First-principles data

fluorinated m-HfO2(-111) slab with 18.3 F atoms per nm² of surface, C atom (bonded to 3 H and N; one of 8 alike) of intact adsorbed Hf(NMe2)4, adsorbate coverage of 0.76 per nm² by r2SCAN+rVV10 (remark: the surface is metastable, as it has a lower form; a bond of the surface opens) -> length of the C–H bond 1.09 Å, length of the C–N bond 1.48 Å, height z (z = 0 at the top heavy atom of the adsorbate-free surface) 1.8 Å
pristine molybdenum (110) substrate, C atom (in C2H6N; bonded to 3 H and N; one of 2 alike) of the adsorbed product of the step SiMe3* → SiMe2* + Me* (earlier: SiMe3(NMe2) dissociates at its bond to NMe2), adsorbate coverage of 0.89 per nm² by r2SCAN+rVV10 (remark: the product may have lower forms) -> length of the C–H bond 1.10 Å, length of the C–N bond 1.47 Å, height z (z = 0 at the top heavy atom of the adsorbate-free surface) 2.7 Å
H-capped Si(111) with H bonded 1:1 to the top-layer Si atoms, C atom (in C2H5; bonded to 2 H and C, and to Si of the surface) of reacted C2H4 (turned into C2H5 (with H from the slab, on Si)), adsorbate coverage of 0.87 per nm² by r2SCAN+rVV10 (remark: other products may be lower) -> length of the C–H bond 1.10 Å, interatomic distance between bonded C atoms 1.53 Å, d(C–Si_surf) 1.90 Å, height z (z = 0 at the top heavy atom of the adsorbate-free surface) 2.0 Å
gaseous propionic acid (EtCOOH), C atom (bonded to 2 H and 2 C), isolated molecule by r2SCAN+rVV10 -> length of the C–H bond 1.09 Å, minimum bond distance r_min(C–C) 1.50 Å, length of the longest carbon–carbon bond 1.52 Å